[r2SCAN+rVV10] Cd4MnSe5 (I-4): density = 5.40 g/cm³, energy relative to competing phases = 9 meV/atom, E_coh = 2.99 eV atom⁻¹
[r²SCAN] CeNi5P3 (Cmcm): mean atomic volume = 13.1 Å3/atom
[r2SCAN+D3] Mg(OH)2·H2O (P21): mean atomic volume = 6.8 Å3/atom
[HSE] AgORb (I4/mmm): computed smallest direct gap = 2.89 eV
[r²SCAN] ordered Y2NiGe1.5Si1.5 (P6/mmm): net magnetic moment μ = 0.00 μB per atom
[optB86b-vdW] O2H5Br (Pm): computed bandgap energy = 4.24 eV
[GGA-PBE] ScAsS (P4/nmm): net magnetic moment μ = 0.00 μB per atom
[HSE] LiAlS2 (P212121): computed smallest direct gap = 5.09 eV
[r²SCAN] BrH2O2Sc (P2_1/m): density = 3.80 g/cm³, energy relative to competing phases = 43 meV/atom, E_coh = 4.65 eV atom⁻¹
[r²SCAN] CeFe5Rh10 (I4/mmm): largest site-resolved magnetic moment = 3.47 Bohr magnetons, μ_0M_s = 0.00 T, Fermi-level spin polarization magnitude = 0.0 %, energy change from FM to the most stable non-FM ordering = -19.5 meV per magnetic atom
[r²SCAN] CsK3N2O5 (Immm): ΔH_f = -1.01 eV atom⁻¹
[r²SCAN] AlKMo2O8 (P-3m1): net magnetic moment μ = 0.00 μB per atom
[r2SCAN+U] CdMn3O6 (R3): ΔH_f = -1.83 eV atom⁻¹
[r2SCAN+rVV10] BrScTe (R3m): ΔH_f = -1.61 eV atom⁻¹
[r2SCAN+U] FeO3Ti (P-31c) (remark: the magnetic order is undecided): largest site-resolved magnetic moment = 3.54 Bohr magnetons, μ_0M_s = 0.00 T, energy change from FM to the most stable non-FM ordering = 0.0 meV per magnetic atom [experiment: FeO3Ti (ilmenite, R-3): ordered moment = 4 μB (for Fe)]
[HSE] Mn2NaSbTe (I4_1md): mean atomic volume = 28.8 Å3/atom